MACE-MPA-0+D3(BJ) (machine-learned potential) gives a neutral vacancy on the Se sublattice (V(Se)) (site 3 of 6) in ordered GaTe₀.₁₂₅Se₀.₇₅S₀.₁₂₅ (space group P3m1) (48-atom supercell, elemental reference states) (remark: doubtful) a defect formation enthalpy ΔHf of 2.90 eV.
PBEsol gives a neutral vacancy on the Ti sublattice (V(Ti)) (site 6 of 6) in Ti₆PtNiSi₈ (space group Pm) (32-atom supercell, elemental reference states) a defect formation enthalpy ΔHf of 2.11 eV.
r2SCAN predicts that a neutral Zn-on-Sc antisite (Zn(Sc)) in Ca₃Sc₃ZnS₈ (space group R-3m) (60-atom supercell, elemental reference states) has a defect formation enthalpy ΔHf of 3.34 eV.
PET-OMat-S (machine-learned potential) predicts that a neutral vacancy on the Hf sublattice (V(Hf)) in ordered Hf₀.₅Zr₁.₅N (space group P-3m1) (36-atom supercell, elemental reference states) has a defect formation enthalpy ΔHf of 3.17 eV.
SevenNet-0 (machine-learned potential) predicts that a neutral vacancy on the Si sublattice (V(Si)) (next to 2 Hf, 1 Mo, 9 Si and 2 W) in HfWMo₂Si₈ (space group Cmmm) (24-atom supercell, elemental reference states) (remark: doubtful: a label or description may not fit the structure that was computed) has a defect formation enthalpy ΔHf of 1.11 eV.
PBEsol predicts that a neutral vacancy on the Sb sublattice (V(Sb)) (site 1 of 3) in ordered AlP₀.₄Sb₀.₆ (space group R3m) (70-atom supercell, elemental reference states) (remark: doubtful) has a defect formation enthalpy ΔHf of 2.64 eV.
PBEsol gives a neutral vacancy on the S sublattice (V(S)) in ordered ScTe₀.₅S₀.₅ (space group P6₃/mmc) (32-atom supercell, elemental reference states) a defect formation enthalpy ΔHf of 4.99 eV.
r2SCAN gives a neutral La vacancy in La3Rh2AgIn3 (space group P31m) (27-atom cell, from the pure elements) a defect formation enthalpy ΔHf of 3.10 eV.